Simulation summary

Crystal; Space group; Case; Method; Remark; Result
Pd2InSb; P4/mmm; neutral Sb vacancy, 32-atom cell; DFT (PBEsol); -; DOS near E_F (about ±0.4 eV) 0.398 states/eV per atom
C15 Ir2Sr; -; -; DFT (LDA); -; DOS near E_F (about ±0.4 eV) 1.016 states/eV per atom
ZrTiH2; Pmmm; neutral Zr vacancy, 32-atom cell; rev-vdW-DF2; -; DOS near E_F (about ±0.4 eV) 0.618 states/eV per atom
ordered NiGe0.625Si0.375; Pm; -; DFT (PBE); -; DOS near E_F (about ±0.4 eV) 0.313 states/eV per atom
B2 AgSc; Pm-3m; -; DFT (r2SCAN); -; DOS near E_F (about ±0.4 eV) 0.824 states/eV per atom
1T-iron(II) iodide; -; neutral vacancy on the Fe sublattice, 27-atom cell; DFT (r2SCAN); -; "DOS near E_F (about ±0.4 eV) 0.480 states/eV per atom; DOS spin polarization near E_F -94.40 %; net spin magnetic moment per cell 34 μ_B; maximum spin magnetic moment on a single atom 3.682 μ_B"
NbMo3S4Se4; Pm; neutral Nb-on-Mo antisite (next to 3 S and 3 Se), 24-atom cell; rev-vdW-DF2; -; DOS near E_F (about ±0.4 eV) 0.376 states/eV per atom
TaWS3Se; P3m1; neutral S antisite on the W site, 24-atom cell; DFT (PBE); -; DOS near E_F (about ±0.4 eV) 0.498 states/eV per atom
Ru2CoSn; Fm-3m; neutral Co-on-Sn antisite, 32-atom cell; rSCAN; -; "DOS near E_F (about ±0.4 eV) 0.825 states/eV per atom; DOS spin polarization near E_F -36.09 %; net spin magnetic moment per cell 33.56 μ_B; maximum spin magnetic moment on a single atom 2.293 μ_B"
MoTaS2Se2; P3m1; under -1.5% of biaxial strain in the (0001) plane; r2SCAN+rVV10; -; DOS near E_F (about ±0.4 eV) 0.339 states/eV per atom
Ga2AlTiO6; R3; -; DFT (PBEsol); doubtful; "DOS near E_F (about ±0.4 eV) 0.343 states/eV per atom; DOS spin polarization near E_F 94.45 %"
epsilon-Fe2N-type ditungsten carbide; -; neutral B interstitial, 27-atom cell; DFT (PBE); -; DOS near E_F (about ±0.4 eV) 0.516 states/eV per atom
ordered Si0.5Ge0.375Sn0.125; P3m1; neutral vacancy on the Ge sublattice (next to 4 Ge), 32-atom cell; LAK; -; DOS near E_F (about ±0.4 eV) 0.135 states/eV per atom
Ni3Pt5Ge2Si6; Pm; neutral vacancy on the Ni sublattice (site 2 of 3), 32-atom cell; DFT (r2SCAN); -; DOS near E_F (about ±0.4 eV) 0.288 states/eV per atom
HfTaTe4; P2/m; -; DFT (LDA); -; DOS near E_F (about ±0.4 eV) 0.515 states/eV per atom
ordered Sb2SeS0.5Te1.5; Cm; -; DFT (PBEsol); -; DOS near E_F (about ±0.4 eV) 0.316 states/eV per atom